Calculated properties

1. L12 Pt3Zn (Pm-3m), neutral Pt-on-Zn antisite, 32-atom cell: GGA-PBEsol density of electronic states g(E) within roughly 0.4 eV on either side of the Fermi level 0.822 states/eV per atom